Calculated properties

formula & case & theory & remark & result \\
\hline
a-In-Ga-O (cation ratio In:Ga = 1:5) & O atom (bonded to 3 Ga at 1.84 to 1.95 Å), defect-free, melt-quenched sample 8 & HSE06 on r2SCAN geometries & such values missed their lab check; a learned potential made the glass & nuclear quadrupole coupling constant C_Q of ¹⁷O 5.89 MHz \\
hydroxylated monoclinic HfO2(001), with 7.6 bridging OH per nm² & surface O atom (bonded to 2 Hf, and to Al of the adsorbate; 0.2 Å below the adsorbate-free surface's top heavy atom) beside the adsorbed product of the step O-H* + AlMe2Cl → O-AlMeCl* + CH4, coverage 0.95 per nm² & r2SCAN+rVV10 & the product may have lower forms & shortest O–Hf bond 2.04 Å; d$_{max}$(O–Hf) 2.15 Å; interatomic distance of the O-Al bond (substrate to adsorbate) 1.83 Å \\
the aqueous oxidation of the Si-Si bond of SiH2(OH)-SiH3 (a cluster model of silicon) by ClO⁻ & 3 further explicit waters, etchant at 1 mol/L, one-step oxidation & r2SCAN-D4/SMD//B3LYP-D4 & this method missed its lab check & free energy of the pre-reaction complex with respect to the isolated reactants at 25 °C 13.5 kJ mol⁻¹; Gibbs energy of the transition state relative to the separated reactants (2 Si-O bonds form, Si-Si breaks and O-Cl breaks, 25 °C) 34.0 kJ/mol; free energy of the product complex with respect to the isolated reactants at 25 °C -488.2 kJ mol⁻¹ \\
a-LaAlO$_3$ & reaction Al-O + H2 → Al-H + H-O of one molecule with one Al-O bond, mean value for 3 representative bonds & r2SCAN on r2SCAN+rVV10 geometries & the same calculation in r2SCAN+rVV10 missed its lab check on reaction energies; a learned potential made the glass; the search is unsure in glasses with a metal; many such bonds gave no path; at some sites the attacked bond doesn't fully break & energy of the product minus that of the free molecule plus the empty glass 1.73 eV \\
zinc blende AlN with B on 16.7% of the cation sites and Gd on 16.7% of the cation sites & stress-free, one quasi-random Al32B8Gd8N48 cell & HSE06 on r2SCAN+rVV10 geometries & this method missed its lab check; 4f levels left out & theoretical electronic band gap (counting any defect levels) 2.91 eV \\
polar orthorhombic (Pca21) HfO2 with Mg on 3.12% of the cation sites and W on 3.12% of the cation sites & stress-free, one quasi-random Hf30MgWO64 cell, single domain, axis 1 the long one and 3 along the polarization as counted from fluorite & GGA-PBEsol & not checked against measurements & piezoelectric strain constant d$_{33}$ -1.9 pm/V; piezoelectric strain constant d$_{31}$ -3.9 pm/V; piezoelectric strain constant d$_{32}$ -1.7 pm/V; piezoelectric strain constant d$_{15}$ -3.2 pm/V; piezoelectric strain constant d$_{24}$ 7.7 pm/V; d$_{33,f}$ with in-plane substrate clamping, along c -3.60 pm/V \\
tellurobismuthite (Bi$_2$Te$_3$) & Be dopant on a Bi site & HSE06 + a hydrogenic model with r2SCAN's band mass & spin-orbit coupling matters here, and is left out; this method missed its lab check & (0/-) charge transition level above the VBM 0.00 eV; (0/-) charge transition level below the CBM 0.86 eV \\
amorphous Si2N2O with 1.7 NH2, 3.4 OH and 3.4 NH per nm² & etch step (*N)(*O)2Si(NH2) + HF(g) → (*N)(*O)SiF(NH2) + *OH (HF breaking the Si-O back bond), at the Si that starts bonded to O at 1.63, O at 1.64, N at 1.71 and N at 1.72 Å, whose 1.63 Å bond breaks, 1.18 nm² cell & RPBE//r2SCAN+rVV10 & not checked against measurements; its edge-sharing tetrahedra may be unusually reactive; one patch of a glass that a learned potential made; one site of one small amorphous model; the surface is metastable, as it has a lower form & product energy minus the sum of the isolated reactant energies 0.14 eV \\
F-43m ZnSe with [Cu_Zn] = 1.4×10²¹ cm⁻³ (6.25% of Zn sites) & periodically repeated neutral dopants, lattice constants fixed at the undoped r2SCAN values & r2SCAN meta-GGA & not checked against measurements & change in the Fermi level's distance below the VBM on including SOC (rigid bands of the undoped host holding as many holes) 0.102 eV \\
diamond-cubic Ge & N substitutional next to an Al substitutional, total magnetic moment 0 μB for q = 0 and 1 μB for q = -1 & HISS & one charge is never the lowest (negative U); such values missed their lab check & vertical electron photoionization energy of the defect in charge state -1 1.02 eV \\
diamond (C) & Sn substitutional next to a N substitutional, charge 0, spin 1/2, about Cs symmetry, nucleus: N with 2 C at 1.41 Å and 1 Sn at 1.85 Å, part of the defect, 2.01 Å from the atom with the most spin & DD-PBE0 on HSE06 geometries & - & ¹⁴N isotropic hyperfine coupling constant 128 MHz; axial part b of the ¹⁴N hyperfine interaction (A∥ = a$_{iso}$ + 2b) 10.1 MHz; ¹⁴N nuclear quadrupole coupling constant 3.96 MHz; atomic spin population (Voronoi partitioning) 0.193 electrons \\
bare (110) surface of rutile GeO$_2$ & reaction Ge* + NbF5(g) → [1 Nb in Ge's place, with 1 F adsorbed]* + GeF4(g) at a top Ge atom (originally bonded to 5 O), surface unit cell of 1.43 nm² & r2SCAN+rVV10 & not checked against measurements; sensitive to the slab's thickness & conversion-step reaction energy (negative = exothermic) -0.27 eV \\
ALD surface step H$_2$O* + Br* → HBr* + OH* on Mo(321) with 6.3 nm⁻² of preadsorbed Br & 1.11 nm² surface supercell & optB88-vdW//rev-vdW-DF2 & not checked against measurements & ΔE$_{rxn}$ (species adsorbed separately) 0.61 eV \\
I* on Al-terminated θ-CuAl$_2$(001) with 19.2 H* per nm² & 1.46 nm² surface supercell & rev-vdW-DF2 & the layer rearranges into a higher form than its reference, and a lower one may exist & q$_{ads}$ (Bader) -0.61 e; ΔΦ (after minus before adsorption) -0.39 eV; highest harmonic wavenumber of the adsorbate 119 cm⁻¹ \\
Rh(100) surface carrying 7.0 adsorbed iodine atoms per nm², with no termination before adsorption & removal of one surface atom as RhI3(g), surface unit cell of 1.15 nm² & rev-vdW-DF2//r2SCAN+rVV10 & not checked against measurements; an upper bound; its electronic state is in doubt; r2SCAN+rVV10's magnetism here may be an artefact & ΔE$_{rem}$ (minimum over sites found, any ligands supplied by the surface) 6.34 eV \\
amorphous In-Ga-Zn oxide (In:Ga:Zn = 1:4:1) & Ga atom (bonded to 5 O and 1 H; to 5 O without the defect; 1.65 Å from the defect) at interstitial H (charge -1; as H on metal; nearest metals Ga at 1.6 Å, Ga at 1.6 Å, Ga at 2.5 Å, Ga at 3.1 Å and Ga at 3.3 Å) & r2SCAN meta-GGA & not checked against measurements; a learned potential made the glass; usually not the lowest form at this charge; includes a lasting rearrangement of the glass; without the cell's charged background, about 0.2 eV higher per unit of positive charge; with the core hole its sign may differ & initial-state Ga 1s core-level binding energy shift relative to the Ga average in the defect-free film 0.03 eV; initial-state Ga 1s core-level shift (CLS) from the same atom's binding energy in the pristine structure 0.07 eV \\
a bilayer of GaSe-type GaInS2 (S-Ga-In-S from the bottom) on PtSe2 with its upper layer shifted 5/6 of the cell's long diagonal from AbC CaaC stacking & sites lettered from the bottom, anions in capitals, strained to a common lattice, AbC AbbA is at 1/3 & r2SCAN+rVV10 & not checked against measurements & energy relative to AbC AbbA stacking 50.21 meV per unit cell; van der Waals gap (distance between facing atomic planes) 3.540 Å; electrostatic potential of the top vacuum region relative to the bottom one -342.4 mV \\
the gas-phase dissociation AlMe3(PH3)⁻ → AlMe2(PH3)⁻ (as loosely held pieces) + CH3 & - & ωB97M-V//ωB97X-D3(BJ) & not checked against measurements; the ion is at best metastable; a dipole-bound anion wouldn't show in this basis & dissociation energy at 0 K 2.71 eV \\
non-crystalline In–Ga–Zn oxide with [In]:[Ga]:[Zn] = 2:3:1 & O atom (neighbours Ga at 1.85 Å (which has 4 O), Ga at 1.91 Å (4 O), In at 2.29 Å (5 O); 1.82 Å from the defect) at an O vacancy (charge +2; the missing O was bonded to 1 In, 2 Ga and 1 Zn; nearest metals Ga at 1.9 Å, Ga at 2.2 Å, Zn at 2.3 Å, In at 2.7 Å and Ga at 3.0 Å), smeared by 1 eV, energy axis anchored to the peak position measured for ZnO & r2SCAN with half a core hole & not checked against measurements; a learned potential made the glass & absolute height of the 1st of 5 peaks in the oxygen K-edge absorption spectrum 1.06 Mb; oxygen K-edge photoabsorption cross section at peak 2 of 5 1.05 Mb; O K-edge absorption cross section at the 3rd of 5 peaks 0.75 Mb; σ$_{abs}$ at the 4th of 5 O K-edge maxima 0.51 Mb; σ$_{abs}$ at the 5th of 5 O K-edge maxima 0.46 Mb \\
SiBr adsorbed at the Si-terminated ZrSi$_2$(021) surface, indexed with c < a < b & - & rev-vdW-DF2 & - & d$_{min}$(Si_ads-Si_surf) 2.41 Å; minimum adsorbate–surface Si–Zr distance 2.94 Å; internal Si-Br bond length of the adsorbate 2.27 Å \\
6-atom Zn cluster on Si(100)-(2×1):H with one H on each dimer atom & unreacted with the surface & GGA-PBEsol & the same calculation in r2SCAN+rVV10 missed its lab check; a lower flat form between the capping groups may have been missed; a larger cell may hold a lower, longer shape; rests on an intact structure that is metastable against reacting with the surface; the flat form isn't level & E(heaped or upright) − E(flat-lying) -0.84 eV \\
fluorinated bixbyite In2O3(111), with 10.1 F per nm² & recoil ejection of O from the surface, O sitting 1.27 Å below the top atom, 3-fold coordinated to substrate In, kicked straight out along the normal, lateral cell area 1.78 nm², 0 K & RPBE on r2SCAN geometries & not checked against measurements & energy cost of removing a neutral oxygen atom with all atomic positions fixed 5.79 eV \\
a-GeS$_2$ & reaction Ge-S + NH3 → Ge-NH2 + H-S of one molecule with one Ge-S bond, site selected as typical, Ge–S distance 2.23 Å, first shell of 4 S for the attacked Ge and 2 Ge for the leaving S, Ge–S–Ge = 109° & PBE0-D3(BJ) on r2SCAN+rVV10 geometries & a learned potential made the glass; a higher saddle may lie on the way & theoretical gamma-point energy gap of the simulation cell at the TS geometry 2.79 eV \\
surface reaction CH$_3$CH(CH$_2$)CH$_3$* → CH$_3$C(CH$_2$)CH$_3$* + H* on aluminum-terminated D023-ZrAl$_3$(110) & - & harmonic transition-state theory on optB88-vdW//rev-vdW-DF2 & the same calculation in rev-vdW-DF2 missed its lab check on barriers & decadic logarithm of the forward rate coefficient in s⁻¹ at 200 °C 3.6; decadic logarithm of the forward rate coefficient in s⁻¹ at 300 °C 5.2; decadic logarithm of the forward rate coefficient in s⁻¹ at 400 °C 6.3; common logarithm of the rate constant of the back reaction in s⁻¹ per site, at 300 °C and unit coverages 5.8 \\